DFT results

PET-OMat-S+D3(BJ) (machine-learned potential) predicts that scandium tantalate (C2/c) (-3.6% (001) biaxial strain, out-of-plane dimension fixed) has an elastic strain energy of 37.12 meV atom⁻¹ and a mean biaxial stress (tension positive) of -16.49 GPa.

r2SCAN+rVV10 predicts that MnAu2Ga (Fm-3m) (+1.2% axial strain in the [110] direction) (remark: doubtful: the k-mesh, or the interpolation on it, may be too coarse) has an elastic strain energy of 0.490 meV atom⁻¹ and a uniaxial stress σ (positive in tension) of 0.539 GPa.

PBEsol gives orthorhombic LaGaO3 (Pnma) (+1.5% biaxial strain in the (001) plane) an elastic strain energy of 4.074 meV atom⁻¹ and a mean biaxial stress (tension positive) of 3.614 GPa.

WC gives lithium nitride (Pm-3m) (-2% axial strain in the [001] direction) an elastic strain energy of 2.082 meV atom⁻¹ and a uniaxial stress σ (positive in tension) of -2.378 GPa.

r2SCAN predicts that Ge3Si5 (R3m) (+0.8% axial strain in the [0001] direction) has an elastic strain energy of 0.750 meV atom⁻¹ and a uniaxial stress σ (positive in tension) of 1.423 GPa.

r2SCAN predicts that rutile tin dioxide (P42/mnm) (sheared by +1.5% between the [001] and [110] axes) has an elastic strain energy of 0.861 meV atom⁻¹ and a shear stress τ of 1.500 GPa.

GFN1-xTB (tight binding) gives SnSiGe2 (P3m1) (+3% (0001) biaxial strain, out-of-plane dimension fixed) an elastic strain energy of 18.91 meV atom⁻¹ and a mean biaxial stress (tension positive) of 3.632 GPa.

PBEsol predicts that La2Zn2AsSbO2 (P4mm) (+2.4% biaxial strain in the (001) plane) has an elastic strain energy of 9.794 meV atom⁻¹ and a mean biaxial stress (tension positive) of 3.238 GPa.

r2SCAN+SOC gives Au2AgIn2Sn (P-4m2) (-1.5% equibiaxial strain in (001)) (remark: doubtful) an elastic strain energy of 1.218 meV atom⁻¹.

r2SCAN gives hafnium titanate (I41md) (+2.4% axial strain in the [001] direction) an elastic strain energy of 7.909 meV atom⁻¹ and a uniaxial stress σ (positive in tension) of 9.061 GPa.

PET-OMAD-S (machine-learned potential) predicts that Al3NPAs (P3m1) (-1% axial strain in the [1-100] direction) has an elastic strain energy of 0.537 meV atom⁻¹ and a uniaxial stress σ (positive in tension) of -0.956 GPa.

r2SCAN predicts that c-boron nitride (+2.4% (110) biaxial strain, out-of-plane dimension fixed) has an elastic strain energy of 20.99 meV atom⁻¹ and a mean biaxial stress (tension positive) of 23.09 GPa.